[DD-PBE0 on HSE06 geometries] wurtzite gallium mononitride [P6₃mc, no. 186], Mg–Cd complex (MgGa–CdGa), charge 0, spin 1, about Cs symmetry, nucleus: Mg with 4 N at 2.02 to 2.06 Å, part of the defect, 2.06 Å from the atom with the most spin (remark: the isotropic part lacks core polarization): isotropic hyperfine constant a(²⁵Mg) = 2.31 MHz, ²⁵Mg axial hyperfine parameter b (A∥ = a + 2b) = -0.29 MHz
[r²SCAN+rVV10] a free-standing (101) film of 6 cation layers cut from tetragonal (P42/nmc) HfO2, indexed on a 3.6 × 3.6 × 5.2 Å cell, with 2 H2O taken up on each face, doped with 2 N for O and 1 O vacancy per 45 Å² cell, dopants in the second cation layer at the face with the lower vacuum level before doping (remark: not checked against measurements; includes the doped film's leaving its phase): energy of solution of nitrogen from NH₃, releasing H₂O = 2.664 eV per N
[RPBE] Cu [Fm-3m], ordered alloy with La on 1 of 16 Cu sites, neutral Cu15La cell of symmetry Im-3m, in tension along [110], other stresses relaxed (remark: so low a stress is rough, and there may be a later peak): true tensile stress σ at ε = 1% = 0.50 GPa, true tensile stress σ at ε = 2.5% = 1.05 GPa, true tensile stress σ at ε = 3.8% = 1.28 GPa, true tensile stress σ at ε = 4.4% = 1.41 GPa
[r²SCAN+rVV10//rev-vdW-DF2] CH₃OH* + F* → CH₃O* + HF* on Ir(211) (12.8 F/nm² precoverage), A = 1.09 nm² (remark: the same calculation in rev-vdW-DF2 missed its lab check on clean surfaces' barriers; the layer rearranges into a higher form than its reference, and a lower one may exist; it binds differently on the clean surface; the clean surface's value is doubtful): coverage-induced shift of the transition-state energy from its clean-surface value, both relative to the gas phase = 0.75 eV
[HSE06] sapphire (aluminum(III) oxide), Zn–Ga complex (ZnAl–GaAl), charge 0, spin 1/2, about C1 symmetry, nucleus: O with 3 Al at 1.88 to 2.02 Å, with the most spin (remark: HSE06, which gave the structure, may spread the hole too far): Fermi contact hyperfine coupling a_iso of ¹⁷O = -44.5 MHz, anisotropic ¹⁷O hyperfine coupling constant b (A∥ = a + 2b) = -99.1 MHz, ¹⁷O NQCC = -10.9 MHz, EFG asymmetry parameter η = 0.28, net unpaired spin inside the atomic Voronoi polyhedron = 0.619 electrons, s contribution to the site's PAW-sphere spin magnetisation = 0.010 electrons
[rev-vdW-DF2] otherwise hydrogen-terminated Si(110) surface, band of the Ge-H stretch of GeH bonded to Ge and two Si (one mode per cell) at the reacting site after the step SiH3CH3(g) → SiH2CH3* + H* (at two bonded surface atoms (bare Ge and bare Ge)), simulation cell of 1.3 nm² (remark: the product may have lower forms): avg. bond length (stretching bonds) = 1.558 Å
[GGA-PBEsol] polar orthorhombic (Pca21) Hf₀.₅Zr₀.₅O₂ with Ho on 18.8% of the cation sites and compensating vacancies on 4.69% of the O sites, zero external stress, random alloy modelled by one Hf₁₃Zr₁₃Ho₆O₆₁ SQS (remark: not checked against measurements; the polar phase is strongly distorted; a more distorted form of the stress-free polar phase is lower): a-axis lattice constant = 5.225 Å, b = 5.118 Å, lattice constant c = 5.125 Å
[GGA-PBEsol] Ta diffusion along the (21-31) twin boundary in hcp Ru (remark: the same calculation in r2SCAN missed its lab check): Ta–V pair migration energy along [1̄21̄3̄] (Ru sites) = 2.52 eV, migration barrier of the pair of substitutional Ta and a vacancy on Ru sites (in the plane, perpendicular to [-12-1-3]) = 2.52 eV